Simulation summary

Calculations on the gas-phase reaction WF2Cl4 → WFCl4 + F with a collision-limit estimate on r2SCAN-D4//PBE0-D3(BJ) (remark: not checked against measurements) yield a log10 of the upper limit to the high-pressure-limit rate constant (s⁻¹) at 200 °C of -27.6, a log10 of the upper limit to the high-pressure-limit rate constant (s⁻¹) at 300 °C of -19.6 and a log10 of the upper limit to the high-pressure-limit rate constant (s⁻¹) at 400 °C of -14.1. Calculations on the gas-phase reaction PdBr2 → PdBr + Br with a collision-limit estimate on r2SCAN-D4//PBE0-D3(BJ) (remark: not checked against measurements; a ground state's spin is unsure) yield a log10 of the upper limit to the high-pressure-limit rate constant (s⁻¹) at 200 °C of -7.8, a log10 of the upper limit to the high-pressure-limit rate constant (s⁻¹) at 300 °C of -3.7 and a log10 of the upper limit to the high-pressure-limit rate constant (s⁻¹) at 400 °C of -0.8.